Computed values

1. ordered Cs0.5K0.5HBr2 (space group #97): DFT-PBEsol ΔHf -1.17 eV/atom
2. ordered Sn0.5Ge0.5S0.5Te0.25Se0.25 (space group #6): rVV10 ΔHf -0.38 eV/atom
3. La2Rh3Ge (space group #166): rSCAN (remark: doubtful: it includes the strain energy of another functional's geometry) ΔHf -0.88 eV/atom
4. PdTeIBr (space group #11): rVV10 ΔHf -0.52 eV/atom
5. orthorhombic AgCNS (space group Pnnm): DFT (LDA) ΔHf 0.21 eV/atom [measured: AgCNS (thiocyanate, C2/c): formation enthalpy 21 kcal/mol (298 K)]
6. Pb2SnSeTe2 (space group #44): DFT-r2SCAN ΔHf -0.47 eV/atom
7. RhAl3 (space group #223): TPSS ΔHf -0.58 eV/atom
8. CaReF6 (space group R-3): DFT-PBEsol (remark: doubtful: this method may have relaxed the cell to another structure than the given one) ΔHf -2.75 eV/atom